Computed values

| Compound | Symmetry | System | Method | Remark | Result | lab value |
|---|---|---|---|---|---|---|
| TaVC₂ | R3̄m, no. 166 | - | PBEsol | - | mean atomic volume 9.9 Å³/atom | - |
| Pb₂CaTa₃O₉ | P4/mmm, no. 123 | -0.5% biaxial strain parallel to (001) | PBEsol | - | mean atomic volume 12.9 Å³/atom | - |
| HfNb₇C₂N₆ | Pmm2, no. 25 | under an applied pressure of 15 GPa | revTPSS | - | mean atomic volume 10.7 Å³/atom | - |
| W₃MoC₄ | Imm2, no. 44 | - | MACE-MPA-0 (machine-learned potential) | without LO-TO splitting | maximum zone-center phonon frequency (no LO-TO splitting) 660 cm-1 | - |
| NaTiNBr | R3m, no. 160 | +1.5% biaxial strain parallel to (0001) | MACE-MPA-0 (machine-learned potential) | - | mean atomic volume 17.0 Å³/atom | - |
| LuGa3O6 | Cm | - | PW91 | - | computed VBM–CBM gap 2.09 eV | - |
| W₂Mo₂Se₅Te₃ | P3m1, no. 156 | [112̄0]–[11̄00] shear strain: +1.2% | PBE+D3(BJ) | - | mean nearest-neighbour distance 2.579 Å; shortest Se–neighbor distance in the first coordination shell 2.530 Å; distance from selenium to the furthest atom in its first coordination sphere 2.556 Å | - |
| Be₃MgS₂Te₂ | R3m, no. 160 | - | MACE-MPA-0 (machine-learned potential) | - | formation enthalpy -0.72 eV atom⁻¹ | - |
| VReS₄ | P3̄m1, no. 164 | under an applied pressure of 0.5 GPa | rev-vdW-DF2 | - | computed VBM–CBM gap 0.00 eV | - |
| In₃GaSe₂S₂ | P3m1, no. 156 | +1.5% biaxial strain parallel to (0001) | PBE+D3(BJ) | - | lattice strain perpendicular to the (0001) planes -1.228 % | - |
| TaZr2TiSi8 | Amm2 | - | r2SCAN | - | computed VBM–CBM gap 0.00 eV | - |
| zinc-blende CuCl | F-43m | started as R3m | CHGNet 0.3.0 (machine-learned potential) | - | bulk modulus B 62 GPa | bulk modulus = 39.3 GPa (sphalerite) |